Calculated properties

crystal, space group, case, theory, remark, result
ZnIn2, Fm-3m, "indium-site silver, substituted fraction x = 1/16", BLYP, doubtful: it includes the strain energy of another functional's geometry, substitution energy 0.0 eV
ThSe2Cl2, C2/m, -, r2SCAN+rVV10, doubtful: it includes the strain energy of another functional's geometry, formation energy -1.9 eV/atom
Fe4CoPd2Ni, I4/mmm, -, BEEF-vdW, -, magnetic moment 1.7 μB/atom
PdNb2Se6, C2/m, "selenium-site arsenic (site 2 of 3), substituted fraction x = 1/30", HSE06+D3(BJ), -, substitution energy 1.5 eV
Mo3VS6Se2, P-6m2, "neutral Mo-on-S antisite (site 2 of 3), 36-atom cell", r2SCAN+rVV10, -, mean outward shift of the defect site's first shell of neighbours -0.099 Å; largest shift of a host atom 0.140 Å
V2Pt(001) surface, Fmmm, 5.9 Å slab, PBEsol, -, density of states within about 0.2 eV of the Fermi level 1.459 states/eV per atom
RbKAuP, P21/m, "gold-site zinc, substituted fraction x = 1/8", r2SCAN, doubtful, substitution energy 1.2 eV
InGa2AlP4, I-4, "neutral aluminum-site vacancy, 40-atom supercell, elemental reference states", r2SCAN+D3(BJ), -, formation energy 5.4 eV